DFT results

[transition-state theory on r²SCAN+rVV10 with RPBE's prefactor] a single Zn adatom at an A step (with a square microfacet) of Ni(111) (remark: this method missed its lab check on barriers): periphery-diffusion hopping rate per path along the foot of the step at 25 °C = 1.4e+07 s⁻¹, periphery-diffusion hopping rate per path along the foot of the step at 100 °C = 1.7e+08 s⁻¹, periphery-diffusion hopping rate per path along the foot of the step at 250 °C = 2.8e+09 s⁻¹, periphery-diffusion hopping rate per path along the foot of the step at 400 °C = 1.3e+10 s⁻¹
[RPBE on r²SCAN geometries] Ti2CN in I41/amd, Bi on C's site, an ordered alloy (remark: not checked against measurements): heat of solution of bismuth (references: bulk Bi, diamond-phase carbon) = 9.92 eV